First-principles data

crystal, symmetry, theory, E_f [eV/atom]
MgPb2S2Se, P-3m1, DFT-PBEsol, -0.8